Calculated properties

| Crystal | Space group | Theory | Lattice parameter along the a axis [angstrom] | c-axis lattice parameter [angstrom] | ρ_calc [g cm⁻³] | Mean NN distance [angstrom] | Shortest O nearest-neighbour distance [angstrom] | Longest O–neighbour distance in the first coordination sphere [angstrom] |
|---|---|---|---|---|---|---|---|---|
| InGa2AlO6 | R3 | GGA-PBE | 5.118 | 13.75 | 6.024 | 1.949 | 1.891 | 2.139 |